rev-vdW-DF2//r2SCAN+rVV10 predicts that the reaction O-GaMe2* + MeNH2 → O-GaMe(NHMe)* + CH4 (co-reactant's ligand exchange; following O-H* + GaMe3 → O-GaMe2* + CH4; the grafted Ga is bonded to one O and one OH of the surface) on α-cristobalite SiO2(101) at a hydroxyl coverage of 4.9 nm⁻² (one OH per silanol Si) (slab area 1.63 nm² per cell) (remark: r2SCAN+rVV10 missed its lab check on barriers) has an E(TS) − E(adsorbed reactants) of 1.27 eV, an energy of the activated complex with the isolated reactants taken as zero of 0.13 eV and a backward activation energy from the adsorbed product complex of 0.57 eV.

HSE06-D3(BJ)//r2SCAN+rVV10 predicts that the etch step (*Ge)3Ge(OCH3) + HF(g) → (*Ge)2GeF(OCH3) + *GeH (HF breaking the Ge-Ge back bond) on Ge(111) whose top-layer Ge atoms each carry one H (1.25 nm^2 surface supercell) (remark: r2SCAN+rVV10 missed its lab check on barriers) has a forward activation barrier starting from the adsorbed reactant of 2.38 eV, a relative energy of the transition state, with the separated reactants as zero of 1.84 eV and an activation energy of the reverse reaction of 1.32 eV.

rev-vdW-DF2//r2SCAN+rVV10 predicts that the etch step (*Si)2(*SiH)Si• + COF2(g) → (*Si)2(*SiH)SiF + COF(g) (the dangling bond taking F from COF2) on Si(100)-2×1 with the dangling bond of every dimer atom saturated by one H (supercell cross-section 1.18 nm²) (remark: r2SCAN+rVV10 missed its lab check on barriers; semilocal DFT tends to lower or remove radicals' barriers) has an E(TS) − E(adsorbed reactants) of 0.87 eV, a transition-state energy minus the sum of the isolated reactant energies of 0.66 eV, a backward barrier from the surface-bound products of 1.34 eV and an overall Ea (max. rise from any state to a later one, incl. desorption) of 0.87 eV.

RPBE//r2SCAN+rVV10 gives the reaction N-SiH2Cl* + NH3 → N-SiH2(NH2)* + HCl (co-reactant's ligand exchange; following N-H* + SiH2Cl2 → N-SiH2Cl* + HCl; the grafted Si is bonded to one NH of the surface) on β-Si3N4(0001) with 6.0 surface NH2 and 6.0 surface NH species per square nanometre (periodic surface cell, 1.50 nm²) (remark: r2SCAN+rVV10 missed its lab check on barriers) a ΔE‡ (largest minimum-to-saddle-point energy rise) of 0.73 eV, a ΔE‡ measured from the infinitely separated reactants of 0.72 eV and a reverse activation barrier, largest minimum-to-saddle rise of 0.22 eV.